{"compound": "beta-Si3N4", "space_group": "P6_3/m", "system": "C substitutional on Si, defect charge -2, C relaxes away from the ideal site", "method": "PBEsol (partly with r2SCAN force constants) + T-matrix", "remark": "not checked against measurements; the defect's scattering is probably a little low; a charged defect's resonance can depend on the cell's size; this method makes the pure crystal's conductivity far too high", "frequency of the lowest phonon-scattering resonance, sharp or broad, determined from scattering phase shifts [THz]": 5.1}